{"compound": "gaseous BiCl2", "system": "name: bismuth dichloride", "method": "ωB97M-V without VV10//ωB97X-D3(BJ)", "dipole moment [D]": 3.66}
{"compound": "Al₂Cl₆ adsorption complex on clean Cu(111)", "system": "coverage 1.14 per nm², reacted: split into Al2Cl5 (on Cu) and Cl (on Cu), 2 Al-Cl bonds opened", "method": "vdW-DF2", "remark": "the same calculation in r2SCAN+rVV10 missed its lab check; other products may be lower", "reactive adsorption energy from the gas (negative if exothermic) [eV]": -0.32}
{"compound": "Mo2RuB2", "space_group": "Pnnm", "system": "r2SCAN structure, axes c < a < b", "method": "DFT (PBEsol)", "mean Fermi velocity [×10⁵ m/s]": 3.10}
{"compound": "monolayer of MoS2", "system": "one impact of a neutral 25 eV Ar atom, incident along the normal, aimed at a point 0.1 Å from the middle of the widest gap between the top atoms, on a line that passes 1.73 Å from S at the top and 1.87 Å from S at the top, slab at 0 K, depths below the host's highest atom, negative above it", "method": "r2SCAN molecular dynamics", "remark": "one trajectory, not a mean", "depth of the projectile (at 1.2 fs) [Å]": -3.27, "depth of the projectile (at 7.1 fs) [Å]": -2.62, "depth of the projectile (at 13.1 fs) [Å]": -1.97, "depth of the projectile (at 19.3 fs) [Å]": -1.33, "depth of the projectile (at 26.5 fs) [Å]": -0.69, "depth of the projectile (at 39.1 fs) [Å]": 0.05}
{"compound": "In₂O₃ in the amorphous state", "system": "In atom (neighbours O at 2.09, 2.23, 2.24, 2.34 and 2.58 Å; H at 1.83 Å; nearest metal In at 3.19 Å; 1.83 Å from the defect) at an O vacancy holding one H (charge -1; as H on metal; the missing O was bonded to 3 In; nearest metals In at 1.4 Å, In at 1.9 Å, In at 2.3 Å, In at 3.1 Å and In at 3.8 Å)", "method": "LAK ΔSCF on r2SCAN geometries", "remark": "not checked against measurements; a learned potential made the glass; metals trap two of the electrons, and in HSE06 such forms are almost never as stable as charge +1; without the cell's charged background, about 0.2 eV higher per unit of positive charge", "core-level In 3d binding-energy shift (relative to its element's mean in the defect-free film) [eV]": 0.17}
{"compound": "reaction Ir(Me-amd)(CO)* → Ir(CO)* + Me-amd* on Si-terminated IrSi(011) (axes b < a < c)", "system": "Me-amd: N,N'-dimethylacetamidinate", "method": "optB88-vdW//rev-vdW-DF2", "remark": "the same calculation in rev-vdW-DF2 missed its lab check", "activation barrier from the adsorbed reactant [eV]": 0.48}
{"compound": "the gas-phase dissociation InCl(NEtMe) → InCl + NEtMe", "method": "ωB97M-V//ωB97X-D3(BJ)", "remark": "not checked against measurements", "bond dissociation energy at 0 K [eV]": 0.50}
{"compound": "CHCCHCHC* dissociation into CHCHC* + CHC* on the nitrogen-terminated (101̄1) surface of ε-TaN", "method": "RPBE//rev-vdW-DF2", "remark": "the barrier may be far too high, as the path may not begin at the reactant's lowest pose", "activation barrier from the adsorbed reactant [eV]": 1.40}
{"compound": "pristine C54-TiSi₂(001)", "system": "Mo(CO)6 adsorbed, slab cell with a surface area of 1.57 nm²", "method": "rev-vdW-DF2//r2SCAN+rVV10", "remark": "not checked against measurements; includes a rearrangement of the surface; the adsorbed molecule has a nearly broken bond; the slab has a lower form", "molecular adsorption energy (negative if bound) [eV]": -2.85}
{"compound": "amorphous Si3N4 with 4.3 NH2 and 4.3 NH per nm²", "system": "reaction N-H* + MoO2Cl2 → N-MoO2Cl* + HCl at a full inhibitor layer of butyltrihydroxysilane (bound by Si(nBu)(OH)3 + NH2* → SiC4H11O3* + NH3; 3.4 per nm²), less one molecule per cell,, 1.16 nm² cell", "method": "ωB97M-V//r2SCAN+rVV10", "remark": "not checked against measurements; an unconfirmed saddle; its edge-sharing tetrahedra may be unusually reactive; one patch of a glass that a learned potential made; the reference layer relaxed to a lower form; the slab has a lower form", "transition-state energy (relative to the separated reactants) [eV]": -0.95, "activation barrier (from the adsorbed state) [eV]": 0.44}
{"compound": "rearranged surface-fluorinated wz-ZnO(101̄0) slab bearing F, with HF adsorbed at an areal density of 6.0 nm⁻²", "system": "A = 1.34 nm² per surface cell", "method": "r2SCAN+rVV10", "remark": "a rebuilt layer, which a real surface needn't reach; from a provisional projection", "mean F-Zn ICOHP (added F bonded to 3 Zn, with at least one of those over 0.6 Å above it) [eV]": -1.04, "mean F-Zn bond order ICOBI (added F bonded to 3 Zn, with at least one of those over 0.6 Å above it)": 0.11}
{"compound": "a single Ru adatom at a B step (with a triangular microfacet), with Zn in every third site of its edge, of Ru(0001)", "method": "transition-state theory on PBEsol", "remark": "the same calculation in r2SCAN+rVV10 missed its lab check on barriers; functionals disagree on its spin; the added element's arrangement is assumed", "rate per path of descending the step by a hop (25 °C) [s⁻¹]": 0.030, "rate per path of descending the step by a hop (100 °C) [s⁻¹]": 19, "rate per path of descending the step by a hop (250 °C) [s⁻¹]": 31000, "rate per path of descending the step by a hop (400 °C) [s⁻¹]": 1.8e+06}